First-principles data

GGA-PBE predicts that trigonal Al2NP (P3m1) (+2% biaxial strain in (11-20), no Poisson relaxation) has a mean NN distance of 2.057 angstrom, a minimum distance from Al to its nearest neighbors of 1.930 angstrom and a distance from aluminum to the furthest atom in its first coordination sphere of 2.126 angstrom. GGA-PBE gives Sc6Y2CN (Fm-3m) (on the lattice of Sc6In2CN) a mean NN distance of 2.427 angstrom and an average Y-site bond length (12 nearest neighbors) of 3.189 angstrom. GGA-PBE predicts that tetragonal perovskite SrHfO3 (uniaxial strain ∥ [100]: +2.25%, transverse dimensions constant) has a mean NN distance of 2.206 angstrom, a minimum distance from Sr to its nearest neighbors of 2.665 angstrom and a distance from strontium to the furthest atom in its first coordination sphere of 2.954 angstrom. PBE+D3(BJ) predicts that trigonal WMo2ReS8 (P3m1) (strained +1.5% in shear between [1-100] and [11-20]) has a mean NN distance of 2.395 angstrom, a minimum distance from S to its nearest neighbors of 2.389 angstrom and a distance from sulfur to the furthest atom in its first coordination sphere of 2.413 angstrom. GGA-PBE gives Si4C3Ge (Cm) (+3.6% shear strain between [100] and [010]) a mean NN distance of 1.967 angstrom, a minimum distance from Ge to its nearest neighbors of 2.247 angstrom and a distance from germanium to the furthest atom in its first coordination sphere of 2.264 angstrom. DFT-LDA gives orthorhombic PdNiSn2 (Pmn2_1) (in the unit cell of PdNiGe2) a mean NN distance of 2.414 angstrom and an average Sn-site bond length (8 nearest neighbors) of 2.579 angstrom. rev-vdW-DF2 gives trigonal Ge2Ga2Te5 (P-3m1) (in the unit cell of Ge2Sc2Te5) a mean NN distance of 2.860 angstrom and an average Ga-site bond length (6 nearest neighbors) of 2.946 angstrom. GGA-PBEsol predicts that monoclinic Sc3In2Al3N8 (C2/m) (strained +2.25% in shear between [100] and [010]) has a mean NN distance of 2.106 angstrom, a minimum distance from N to its nearest neighbors of 2.021 angstrom and a distance from nitrogen to the furthest atom in its first coordination sphere of 2.366 angstrom. GGA-PBE gives a two-dimensional crystal of HfO2 a mean NN distance of 2.104 angstrom, a thickness excluding van der Waals radii of 1.928 angstrom, an a-axis lattice constant of 3.239 angstrom and an average O-site bond length (3 nearest neighbors) of 2.104 angstrom. PBE+D3(BJ) predicts that orthorhombic GeC3 (Pmm2) (in the unit cell of SiC3) has a mean NN distance of 1.506 angstrom and an average Ge-site bond length (3 nearest neighbors) of 1.786 angstrom. GGA-PBE predicts that AuIn3PAs3 (Amm2) (on the lattice of GaIn3PAs3) has a mean NN distance of 2.552 angstrom and an average Au-site bond length (4 nearest neighbors) of 2.532 angstrom. GGA-PBEsol predicts that tetragonal TiNbCo6 (P4/mmm) (uniaxial strain ∥ [001]: +2%, transverse dimensions constant) has a mean NN distance of 2.515 angstrom, a minimum distance from Ti to its nearest neighbors of 2.515 angstrom and a distance from titanium to the furthest atom in its first coordination sphere of 2.518 angstrom. DFT-LDA gives orthorhombic VTiGe2 (Amm2) (in the unit cell of HfTiGe2) a mean NN distance of 2.630 angstrom and an average V-site bond length (12 nearest neighbors) of 2.865 angstrom. GGA-PBEsol gives tetragonal HfZr2TaO8 (P-4m2) (-3% biaxial strain in (100), no Poisson relaxation) a mean NN distance of 2.082 angstrom, a minimum distance from Zr to its nearest neighbors of 2.080 angstrom and a distance from zirconium to the furthest atom in its first coordination sphere of 2.254 angstrom. GGA-PBE predicts that rhombohedral GaAlO3 (R3c) (uniaxial strain ∥ [0001]: -3%, transverse dimensions constant) has a mean NN distance of 1.886 angstrom, a minimum distance from O to its nearest neighbors of 1.877 angstrom and a distance from oxygen to the furthest atom in its first coordination sphere of 2.104 angstrom. GGA-PBEsol gives monoclinic In3GaN4 (Pm) (strained +4.5% in shear between [001] and [010]) a mean NN distance of 2.048 angstrom, a minimum distance from N to its nearest neighbors of 1.946 angstrom and a distance from nitrogen to the furthest atom in its first coordination sphere of 2.201 angstrom.